- PtTe2 in P-3m1: r²SCAN+D4 ω_p (maximum over directions) 4.03 eV, ρ_0λ 20.6 10⁻¹⁶ Ω m², (ρλ)_min (best transport axis) 20.1 10⁻¹⁶ Ω m², resistivity scaling figure of merit ρ_0 × λ (worst axis) 20.8 10⁻¹⁶ Ω m²